Computed values

HSE gives TiVInC (#186) a lowest zone-center optical phonon frequency (negative if imaginary) of 67.88 cm^-1.
r²SCAN predicts that CrRh₃ (#221) has a lowest zone-center optical phonon frequency (negative if imaginary) of 172.2 cm^-1.
GGA-PBEsol gives ordered InAs₀.₂₅Sb₀.₇₅ (#25) (+2% (001) biaxial strain, out-of-plane dimension fixed) a lowest zone-center optical phonon frequency (negative if imaginary) of 39.41 cm^-1.
N12 gives PbSnSSe (#160) (under 2 GPa) a lowest zone-center optical phonon frequency (negative if imaginary) of 10.11 cm^-1.
PET-OMat-S (machine-learned potential) gives Mg₂NiAu (#225) a lowest zone-center optical phonon frequency (negative if imaginary) of 91.56 cm^-1.
HSE predicts that TiTaRuAl (#47) has a lowest zone-center optical phonon frequency (negative if imaginary) of 130.8 cm^-1.
HISS+SOC predicts that RbHgInF₆ (#149) has a lowest zone-center optical phonon frequency (negative if imaginary) of 48.81 cm^-1.
LDA predicts that BaTe₃ (#63) has a lowest zone-center optical phonon frequency (negative if imaginary) of 21.45 cm^-1.
r2SCAN+rVV10 gives rhombohedral graphite (C) (#166) (under 1 GPa) a lowest zone-center optical phonon frequency (negative if imaginary) of 875.7 cm^-1.
r²SCAN gives tetragonal VIr ((100)-plane biaxial strain: +0.5%) a lowest zone-center optical phonon frequency (negative if imaginary) of 171.4 cm^-1.
r²SCAN predicts that InAlPAs (Pmm2) (-1.5% uniaxial strain along [001]) has a lowest zone-center optical phonon frequency (negative if imaginary) of 50.31 cm^-1.
GGA-PBEsol predicts that RbY₂TlTe₄ (#187) has a lowest zone-center optical phonon frequency (negative if imaginary) of 31.85 cm^-1, an average ε∞ of 8.347, an orientation-averaged phonon thermal conductivity at room temperature of 1.093 W/m·K, a κ_lat ⊥ c at room temperature of 1.326 W/m·K, a c-axis lattice thermal conductivity at room temperature of 0.627 W/m·K and an average lattice thermal conductivity of the isotopically pure crystal at room temperature of 1.096 W/m·K.